First-principles data

orthorhombic CsGdHgS3 in Cmcm, #63 was studied in r²SCAN+rVV10, where its nearest-neighbour Hg–S distance equals 2.47 Å, its nearest-neighbour Gd–S distance equals 2.81 Å and its nearest-neighbour Cs–S distance equals 3.48 Å.
Within r²SCAN+rVV10, monoclinic C5H2F2N2O3 in P2_1/c, #14 is found to have a nearest-neighbour C–H distance of 1.08 Å, a nearest-neighbour O–N distance of 1.22 Å, a nearest-neighbour C–F distance of 1.32 Å and a nearest-neighbour spacing d(C–C) of 1.37 Å.
tetragonal Hf3Pd4Sb4 in I-42m, #121 was studied in r2SCAN meta-GGA, where its nearest-neighbour Hf–Pd distance equals 2.68 Å and its nearest-neighbour Pd–Sb distance equals 2.70 Å.
Within r2SCAN meta-GGA, hexagonal YAu6Zn6 in P6/mmm, #191 is found to have a nearest-neighbour spacing d(Zn–Zn) of 2.65 Å, a nearest-neighbour Au–Zn distance of 2.69 Å and a nearest-neighbour Y–Au distance of 2.99 Å.
Within r2SCAN meta-GGA, Y2CS in R3m is found to have a nearest-neighbour Y–C distance of 2.51 Å and a nearest-neighbour Y–S distance of 2.84 Å.
Within r2SCAN meta-GGA, tetragonal Sr4PdPt in I4_1/amd, #141 is found to have a nearest-neighbour Sr–Pt distance of 3.19 Å and a nearest-neighbour Sr–Pd distance of 3.22 Å.
Within r²SCAN+rVV10, orthorhombic ordered Cs0.5Li0.5PmS2 in Cmcm, #63 is found to have a nearest-neighbour Li–S distance of 2.39 Å, a nearest-neighbour Pm–S distance of 2.79 Å and a nearest-neighbour Cs–S distance of 3.42 Å.
Within r²SCAN+rVV10, monoclinic BaAgCdCl6 in C2, #5 is found to have a nearest-neighbour Ag–Cl distance of 2.46 Å, a nearest-neighbour Cd–Cl distance of 2.54 Å and a nearest-neighbour Ba–Cl distance of 3.05 Å.
orthorhombic Rb2TiF5 in Immm, #71 was studied in r²SCAN+U, where its nearest-neighbour Ti–F distance equals 1.96 Å and its nearest-neighbour Rb–F distance equals 2.77 Å.
Within r2SCAN meta-GGA, tetragonal Ag2AuAl in P4/nmm, #129 is found to have a nearest-neighbour Au–Al distance of 2.64 Å, a nearest-neighbour Ag–Al distance of 2.78 Å and a nearest-neighbour spacing d(Ag–Ag) of 2.84 Å.
Within r2SCAN meta-GGA, trigonal BaAlRuO6 in P312, #149 is found to have a nearest-neighbour Ru–O distance of 1.88 Å, a nearest-neighbour Al–O distance of 1.89 Å and a nearest-neighbour Ba–O distance of 2.71 Å.
tetragonal La2IrPt3Ga4 in P-4m2, #115 was studied in r2SCAN meta-GGA, where its nearest-neighbour Pt–Ga distance equals 2.51 Å, its nearest-neighbour Ir–Ga distance equals 2.52 Å and its nearest-neighbour La–Pt distance equals 3.28 Å.
Within r²SCAN+rVV10, Rb2AgBrCl6 in I4/mmm is found to have a nearest-neighbour Ag–Cl distance of 2.40 Å, a nearest-neighbour Br–Cl distance of 2.46 Å and a nearest-neighbour Rb–Cl distance of 3.61 Å.
trigonal K2Ti2Sn2O7 in P-3m1, #164 was studied in r2SCAN meta-GGA, where its nearest-neighbour Ti–O distance equals 1.81 Å, its nearest-neighbour Sn–O distance equals 2.08 Å and its nearest-neighbour K–O distance equals 2.85 Å.
Within r²SCAN+U, monoclinic KLiPuBr5 in C2/c, #15 is found to have a nearest-neighbour Li–Br distance of 2.51 Å, a nearest-neighbour Pu–Br distance of 2.87 Å and a nearest-neighbour K–Br distance of 3.28 Å.
Within r2SCAN meta-GGA, hexagonal La3FeAl3Si2 in P-62m, #189 is found to have a nearest-neighbour Fe–Al distance of 2.73 Å, a nearest-neighbour Al–Si distance of 2.89 Å and a nearest-neighbour La–Fe distance of 2.94 Å.